Simulation summary

Task: estimate the rVV10 result for Ge3S5Te (space group P31m).
Answer: bulk modulus B_0 39 GPa

Task: estimate the PET-MAD-S 1.6 (machine-learned potential) result for Sn3GeSi2 (space group P-1).
Answer: bulk modulus B_0 56 GPa